Computed values

When CoRuSi2Sb2 (11-20) (space group R3m) (8.3 Å thick) is calculated with DFT-PBEsol, the electronic density of states near the Fermi level (within about 0.2 eV) is 0.554 states/eV per atom.